DFT results

methylated amorphous SiO2 (a model of SiOCH), with 2.8 Si-CH3 and 1.4 OH per nm², reaction phenol → OPh* + H* (by O-H scission, opening one of the surface's Si-O bonds), 1.45 nm² cell, gas at 10 Pa by transition-state theory on HSE06-D3(BJ)//r²SCAN+rVV10 (remark: r2SCAN+rVV10 missed its lab check on sticking probabilities; one patch of a glass that a learned potential made; the product can fall back, so it assumes a further step that takes 1 s; the slab may have a lower form) => log10 of net reaction events per site per second at 150 °C, disregarding competing reactions -3.9, log10 of net reaction events per site per second at 250 °C, disregarding competing reactions -5.6, log10 of net reaction events per site per second at 350 °C, disregarding competing reactions -6.8, log10 of net reaction events per site per second at 450 °C, disregarding competing reactions -7.8